compound & space group & system & method & remark & result \\
\hline
ZrCrGaC & P3m1 & - & MACE-MPA-0 (machine-learned potential) & - & G_H 70.45 GPa; modulus of elasticity (Hill average) 179.3 GPa; elastic modulus C11 211.2 GPa; elastic modulus C12 77.03 GPa; elastic modulus C13 97.46 GPa; elastic modulus C33 219.9 GPa \\
rhombohedral ordered Y2Hf0.5Zr1.5O7 & R-3m & ε_biax = -3% in the (0001) plane & r²SCAN & - & average of the two in-plane principal stresses (tension taken as positive) -11.03 GPa \\
tetragonal Fe2Zr2GeSb & I-42d & spin polarisation off & r²SCAN & - & electronic density of states near the Fermi level (within about 0.4 eV) 1.445 states/eV per atom; E − E_FM (reference started ferromagnetic) 561.0 meV per Fe atom \\
rhombohedral Sb3Se4 & R-3m & - & mBEEF & doubtful: it includes the strain energy of another functional's geometry & formation energy per atom -0.08 eV atom⁻¹ \\